| compound | symmetry | functional | remark | result |
|---|---|---|---|---|
| ordered Mg0.5Zn0.5 | Pmma, orthorhombic | RPBE | doubtful: the cell and its end members may not have kept one structure | mixing energy relative to Mg and Zn in the P63/mmc structure -86.39 meV per atom |
| ordered K0.5Na0.5SbO3 | R3, rhombohedral | r2SCAN | - | cell volume per atom 14 Å³ per atom |